The initial uptake of HfCl4 after the inhibitor butanethiol (100 Pa; a full layer wherever it stays) on clean C54 TiSi2(001) versus amorphous SiO2 with 4.1 OH groups per nm² (precursor supplied at 10 Pa) was studied in transition-state theory on rev-vdW-DF2//r²SCAN+rVV10 (no better than guessing on published processes) (remark: this method missed its lab check on sticking probabilities; first steps on ideal surfaces, not a film's selectivity; one patch of a glass that a learned potential made; the limits are for a further step that takes 1 s or no time; the slab has a lower form; this approach missed its lab check on selectivity; uptake on TiSi2(001) is rough), where its lower limit of log10 of the uptake rate on TiSi2(001) over that on SiO2 (150 °C) equals -34.6, its lower limit of log10 of the uptake rate on TiSi2(001) over that on SiO2 (250 °C) equals -31.0, its lower limit of log10 of the uptake rate on TiSi2(001) over that on SiO2 (350 °C) equals -28.2, its upper limit of log10 of the uptake rate on TiSi2(001) over that on SiO2 (150 °C) equals -31.0, its upper limit of log10 of the uptake rate on TiSi2(001) over that on SiO2 (250 °C) equals -25.6 and its upper limit of log10 of the uptake rate on TiSi2(001) over that on SiO2 (350 °C) equals -21.5.
The reaction [CHO2]* + Ru(EtCp)2 → EtCp* + [CHO2]Ru(EtCp) (Ru(EtCp)2 = bis(ethylcyclopentadienyl)ruthenium) at a full inhibitor layer of HCOOH (bound by HCOOH + OH* → CHO2* + H2O; 4.1 per nm²) on amorphous SiO2 with 4.1 OH per nm² (1.45 nm² cell, gas at 10 Pa) was studied in transition-state theory on r²SCAN+rVV10 (remark: not checked against measurements; from a constrained structure, not a true saddle; one patch of a glass that a learned potential made; the slab has a lower form; with estimated vibrations), where its log10 of the net rate per site in s⁻¹, ignoring competing reactions (150 °C) equals -35.8, its log10 of the net rate per site in s⁻¹, ignoring competing reactions (250 °C) equals -29.6 and its log10 of the net rate per site in s⁻¹, ignoring competing reactions (350 °C) equals -25.3.
Within PBE0-D3(BJ) on r²SCAN+rVV10 geometries, the reaction B-O + HF → B-F + H-O of one molecule with one B-O bond in BPSG with an atomic ratio B:P:Si = 3:2:14 (modeled as Si28B6P4O75) (single site picked for low TS energy, d(B–O) = 1.35 Å, attacked B coordination 3 O, leaving O coordination 1 B + 1 Si, ∠B–O–Si = 155°) (remark: the same calculation in r2SCAN+rVV10 missed its lab check on reaction energies; the glass is a bond-switching model; other bonds change too; the molecule splits at another bond first) is found to have a reaction energy (from the free gas and the empty glass, negative if favourable) of -0.75 eV.
Within transition-state theory with Eckart tunneling on PW6B95-D3(BJ)//ωB97X-D3(BJ), the gas-phase protolysis WH2Cp2 + N2H4 → WH(NH2NH)Cp2 + H2 (remark: the same calculation in ωB97M-V missed its lab check on rates) is found to have a log10 of the rate constant in cm³ molecule⁻¹ s⁻¹ (100 °C, high-pressure limit) of -49.7, a log10 of the rate constant in cm³ molecule⁻¹ s⁻¹ (200 °C, high-pressure limit) of -42.1, a log10 of the rate constant in cm³ molecule⁻¹ s⁻¹ (300 °C, high-pressure limit) of -37.2 and a log10 of the rate constant in cm³ molecule⁻¹ s⁻¹ (400 °C, high-pressure limit) of -33.7.
the reaction H2O* + Cl* → HCl* + OH* on Mo/Si-terminated tetragonal MoSi2(110) was studied in harmonic transition-state theory on rev-vdW-DF2 (remark: this method missed its lab check on barriers), where its log10 of the forward rate constant in s⁻¹ (200 °C, per site at unit coverages) equals 3.2, its log10 of the forward rate constant in s⁻¹ (300 °C, per site at unit coverages) equals 4.7, its log10 of the forward rate constant in s⁻¹ (400 °C, per site at unit coverages) equals 5.8 and its log10 of the backward rate constant in s⁻¹ (300 °C, per site at unit coverages) equals 11.7.
Within DFT (r2SCAN), a free-standing 0.4 nm thick (110) film of Rh [Fm-3m] (3 atomic layers) (remark: magnetic here, unlike the bulk, perhaps spuriously; functionals differ widely on its moments) is found to have a density of states at the Fermi level of 1.56 states/(eV atom).
Within r²SCAN+rVV10, HCl adsorbed on bare cubic TaN(100), distorted (coverage 0.65 per nm², reacted: split into Cl (on Ta) and H (on Ta), 1 Cl-H bond opened) (remark: the thin slab distorts; the surface is metastable, as it has a lower form) is found to have a nonlocal dispersion term of the adsorption energy of -0.15 eV.
Within r²SCAN+rVV10//rev-vdW-DF2, HCOOH(ads) → CHOH(ads) + O(ads) on Mo(110) at a F precoverage of 10.7 nm⁻² (1.12 nm² of surface per periodic cell) (remark: the same calculation in rev-vdW-DF2 missed its lab check on clean surfaces' barriers; the layer rearranges into a higher form than its reference, and a lower one may exist; the layer has a lower arrangement that the search missed; the barrier may be far too high, as the top wasn't joined to the reactant; no saddle, as the path falls straight to the products) is found to have an energy of the proposed path's top above the adsorbed reactant of 0.53 eV and an energy of the proposed path's top above the separately adsorbed products of 1.68 eV.
NH2NH on the (10-15) surface of ruthenium was studied in rev-vdW-DF2 (remark: this method missed its lab check), where its formation energy (against NH3(g) and H2(g)) equals -0.06 eV.
Within r²SCAN+rVV10, (1,3-cyclohexadiene)(p-cymene)ruthenium adsorbed on Si(100)-(2×1), with one H on each dimer atom (1.18 nm² cell) (remark: not checked against measurements; crowded by its periodic images) is found to have a molecular adsorption energy (negative if bound) of -0.75 eV.
Within PBE0-D3(BJ)/SMD//B3LYP-D4, the aqueous cleavage of the B-N bond of B(OH)2-NHB(NH2)2 (a cluster model of boron nitride) by H3PO4 (extra explicit waters: 3, etchant: 1 M, mechanism: associative) (remark: this method missed its lab check) is found to have a Gibbs energy of the product complex relative to the separated reactants (25 °C) of -31.5 kJ/mol.
Within rev-vdW-DF2, the elementary step CH3N(CH)NH* + * → CH3N(CH)N* + H* on Pt(111) (remark: not checked against measurements) is found to have a reaction energy (each species adsorbed separately) of 0.21 eV.